Formula & Symmetry & Case & Functional & Remark & Result \\
\hline
CaKBr₃ & No. 148 & (11-20) face, thickness t = 7.6 Å & HSE12 & doubtful: it includes the strain energy of another functional's geometry & surface energy 0.18 J/m2 \\
PbTi₁₇O₁₈ & No. 160 & - & DFT (r2SCAN) & - & density of states within about 0.4 eV of the Fermi level 0.208 states/eV per atom \\
Ba₂Zn₂SiSn & No. 187 & Sr_{Ba} defect, site fraction 1/8 & DFT (r2SCAN) & - & density of states within about 0.4 eV of the Fermi level 0.302 states/eV per atom \\
NiCoFe₈Mn₄ & No. 5 & - & DFT-PBEsol & doubtful: it relaxed to a cell whose proportions differ from the given one's by over 8% & volume 10.3 Å³/atom \\